First-principles data

When a Ga atom (neighbours O at 1.84, 1.86 and 1.95 Å; H at 1.56 Å; nearest metal Zn at 2.81 Å; 1.56 Å from the defect) at an O vacancy holding two H (charge 0; as two H on metals; the missing O was bonded to 1 In, 1 Ga and 1 Zn; nearest metals Ga at 1.7 Å, Zn at 2.1 Å, In at 2.3 Å, Ga at 3.3 Å and Ga at 3.7 Å) in amorphous In-Ga-Zn-O (In:Ga:Zn = 1:4:1) is calculated with r²SCAN ΔSCF (remark: not checked against measurements; a learned potential made the glass), the Ga 2p chemical shift in binding energy, referenced to the average of all Ga sites in the defect-free film is 0.14 eV.